According to PBEsol on r2SCAN geometries, Sc diffusing by the vacancy mechanism in Ru2Al3 (I4/mmm, no. 139) (substituting for Al, as a complex with a vacant Al site) (remark: not checked against measurements) has a binding energy of the solute–vacancy pair (positive values mean binding) of 0.10 eV.
At the RPBE on r2SCAN geometries level, Cd migration by the vacancy mechanism in TaN (P-6m2) (on Ta's site, paired with a vacancy of Ta) (remark: not checked against measurements) shows a binding energy of the solute–vacancy pair (positive values mean binding) of 0.76 eV.
According to r2SCAN meta-GGA, Zn diffusing by the vacancy mechanism in Ti2AlN (P63/mmc, no. 194) (substituting for Al, as a complex with a vacant Al site) (remark: not checked against measurements) has a binding energy of the solute–vacancy pair (positive values mean binding) of -0.01 eV.
At the optB86b-vdW on r2SCAN geometries level, Re diffusing by the vacancy mechanism in niobium monocarbide (Fm-3m, no. 225) (substituting for Nb, as a complex with a vacant Nb site) (remark: not checked against measurements) shows a binding energy of the solute–vacancy pair (positive values mean binding) of 0.29 eV.
At the optB86b-vdW on r2SCAN geometries level, Pd diffusing by the vacancy mechanism in ruthenium monosilicide (Pm-3m, no. 221) (substituting for Si, as a complex with a vacant Si site) (remark: not checked against measurements; may not be converged with the cell's size) shows a binding energy of the solute–vacancy pair (positive values mean binding) of -0.11 eV.
At the PBEsol on r2SCAN geometries level, Mg diffusing by the vacancy mechanism in rhodium aluminide (Pm-3m, no. 221) (substituting for Al, as a complex with a vacant Al site) (remark: not checked against measurements) shows a binding energy of the solute–vacancy pair (positive values mean binding) of -0.08 eV.
According to PBEsol on r2SCAN geometries, Y diffusing by the vacancy mechanism in Nb4N3 (I4/mmm, no. 139) (substituting for Nb, as a complex with a vacant Nb site) (remark: not checked against measurements) has a binding energy of the solute–vacancy pair (positive values mean binding) of 0.07 eV.
At the PBEsol on r2SCAN geometries level, Zn diffusing by the vacancy mechanism in hafnium carbide (Fm-3m, no. 225) (substituting for Hf, as a complex with a vacant Hf site) (remark: not checked against measurements) shows a binding energy of the solute–vacancy pair (positive values mean binding) of 3.19 eV.
At the r2SCAN meta-GGA level, Cd diffusing by the vacancy mechanism in Ni2Al3 (P-3m1, no. 164) (substituting for Al, as a complex with a vacant Al site) (remark: not checked against measurements; the host rearranges differently round the pair and the lone vacancy; in the lowest pair an atom of Ni has filled the Al vacancy and left its own site empty) shows a binding energy of the solute–vacancy pair (positive values mean binding) of 0.35 eV.
According to optB86b-vdW on r2SCAN geometries, Pd diffusing by the vacancy mechanism in niobium diboride (P6/mmm, no. 191) (substituting for Nb, as a complex with a vacant Nb site) (remark: not checked against measurements) has a binding energy of the solute–vacancy pair (positive values mean binding) of 0.11 eV.
At the r2SCAN meta-GGA level, Hf diffusing by the vacancy mechanism in dinickel silicide (Pnma, no. 62) (substitutional on the Ni site, paired with a Ni vacancy, b < a < c setting) (remark: not checked against measurements) shows a binding energy of the solute–vacancy pair (positive values mean binding) of 0.44 eV.
At the optB86b-vdW on r2SCAN geometries level, Pt migration by the vacancy mechanism in VN (P-6m2) (on N's site, paired with a vacancy of N) (remark: not checked against measurements; may not be converged with the cell's size) shows a binding energy of the solute–vacancy pair (positive values mean binding) of 1.24 eV.